Calculations on Sc4PtCu3 (space group R-3m) with DFT (r2SCAN) yield a field gradient Vzz (Pt) of -0.95 ×10²¹ V/m² and a field gradient's asymmetry (Pt) of 0.00.
Calculations on TaPd3Au (space group C2/m) with DFT (r2SCAN) yield a field gradient Vzz (Au) of -8.43 ×10²¹ V/m² and a field gradient's asymmetry (Au) of 0.76.
With DFT (r2SCAN), we obtain for Y5Cu4Au (space group P4/mmm) a field gradient Vzz (Au) of -7.76 ×10²¹ V/m², a field gradient's asymmetry (Au) of 0.00, a quadrupole coupling size (Au) of 103 MHz and a highest NQR line (Au) of 51.3 MHz.
Calculations on Cu4AuAl (space group C2/m) with DFT (r2SCAN) yield a field gradient Vzz (Au) of 6.52 ×10²¹ V/m², a field gradient's asymmetry (Au) of 0.59, a quadrupole coupling size (Au) of 86.2 MHz and a highest NQR line (Au) of 45.5 MHz.
With r²SCAN+rVV10, we obtain for Na3Tl3HgBr8 (space group R-3m) a field gradient Vzz (Hg) of 1.38 ×10²¹ V/m², a field gradient's asymmetry (Hg) of 0.00, a quadrupole coupling size (Hg) of 13.0 MHz and a highest NQR line (Hg) of 6.48 MHz.
Calculations on Sc4Pd2AgAu (space group R-3m) with DFT (r2SCAN) yield a field gradient Vzz (Au) of 2.64 ×10²¹ V/m², a field gradient's asymmetry (Au) of 0.00, a quadrupole coupling size (Au) of 35.0 MHz and a highest NQR line (Au) of 17.5 MHz.
With DFT (r2SCAN), we obtain for IrAuZn2 (space group I4/mmm) a field gradient Vzz (Ir) of 15.4 ×10²¹ V/m², a field gradient's asymmetry (Ir) of 0.00, a quadrupole coupling size (Ir) of 303 MHz, a highest NQR line (Ir) of 152 MHz, a field gradient Vzz (Au) of 23.1 ×10²¹ V/m² and a field gradient's asymmetry (Au) of 0.00.
With DFT (r2SCAN), we obtain for BaPt2Ga2 (space group Fddd) a field gradient Vzz (Pt) of 32.7 ×10²¹ V/m² and a field gradient's asymmetry (Pt) of 0.33.